We ran HSE06 on ZnAlInO$_4$ (Imma) (remark: doubtful: it includes the strain energy of another functional's geometry) and found that its ΔH$_{mix}$ relative to ZnAl$_2$O$_4$ (Fd$\bar{3}$m) and ZnIn$_2$O$_4$ (Fd$\bar{3}$m) is 70.10 meV per atom.